GdTiNbO₆ (space group Pna2₁) by HSE06 -> calculated E_gap 4.67 eV
Ag₃InF₆ (space group P2₁/c) by DD-RSH-CAM with spin-orbit coupling -> calculated E_gap 5.35 eV
Al₂V₂O₇ (space group C2/c) by HSE06 -> calculated E_gap 2.60 eV
CuP₁₅ (space group P-1) by HSE06 -> calculated E_gap 2.10 eV
Na₂SO₄ (space group P6₂22) by HSE06 -> calculated E_gap 6.43 eV
BaMg₁₆Zn₁₅Te₃₂ (space group F222) by HSEsol -> calculated E_gap 2.50 eV
SnIrTe (space group P21/c) by G0W0 with spin-orbit coupling -> calculated E_gap 0.84 eV
Sm3Fe4Ge13 (space group Pm-3n), no spin by r2SCAN (remark: 4f levels left out) -> calculated E_gap 0.00 eV
TiWO4 (space group P21/c) by HSEsol -> calculated E_gap 0.55 eV
LaMoO₄Cl (space group Pc) by HSE06 -> calculated E_gap 4.14 eV
C₄₉O (space group R3m) by HSE06 -> calculated E_gap 1.47 eV
Ba₂LaIn₄B₄N₄ (space group P-6m2) by PBEsol -> calculated E_gap 0.00 eV
HoHI₂ (space group P6₃/mmc) by HSE06 (remark: 4f levels left out) -> calculated E_gap 3.65 eV
Ba₂Ge₃SiO₁₀ (space group Pc) by HSE06 -> calculated E_gap 5.35 eV
Zn₂Ta₂NF₁₁ (space group I4/mmm) by HSE06 -> calculated E_gap 5.44 eV
Ca₅Pb₂O₈ (space group Immm) by HSE06 -> calculated E_gap 2.29 eV